DFT results

stibnite Sb2S3 (Pnma), interstitial Li
functional: DD-RSH-CAM
remark: this charge state isn't settled
nearest-neighbour Li–S distance, charge state -1: 2.30 Å